With optB88-vdW, we obtain for orthorhombic HfZrSi (Ima2, #46) an average volume per atom of 19.2 Å^3/atom. With r²SCAN, we obtain for rhombohedral ScCa₂BiO₆ (R3, #146) (+1.12% [0001]/[112̄0] shear strain) (remark: without LO-TO splitting) a highest-frequency Γ mode without LO–TO splitting of 675 cm^-1. Calculations on NbTi3N4 (Pmmm) with r2SCAN+SOC yield an average DOS within approximately ±0.2 eV of the Fermi level of 0.399 states/eV per atom. In the lab, Al0.25Ga0.75N (alloy, amorphous) shows an optical gap of 4.1 eV (film, from transmission cutoff near 300 nm, UV-visible transmission). With DD-r2SCANH, we obtain for trigonal Ga₃AlN₄ (P3m1, #156) (ε_biax = +2.4% in the (0001) plane) a calculated band gap E_g of 3.79 eV.